formula  space group  functional  density of states within about 0.2 eV of the Fermi energy [states/eV per atom]
trigonal Al2CaGe2  #164  r²SCAN  0.061